Cu₂O(111) surface without adsorbates, recoil ejection of Cu from the surface, individual trajectory of copper recoiling perpendicularly outward from 1.23 Å below the slab's highest atom, initial kinetic energy 4.418 eV, 1 Cu–O bond to the surface, 0 K, 1.24 nm² cell by r2SCAN molecular dynamics (remark: may be off, as the trajectory didn't conserve energy well) -> normal kinetic energy of the Cu atom at 15.23 fs 4.00 eV, normal kinetic energy of the Cu atom at 31.24 fs 3.38 eV, normal kinetic energy of the Cu atom at 45.57 fs 2.92 eV, normal kinetic energy of the Cu atom at 63.57 fs 2.30 eV, normal kinetic energy of the Cu atom at 84.57 fs 1.65 eV, normal kinetic energy of the Cu atom at 108.57 fs 1.08 eV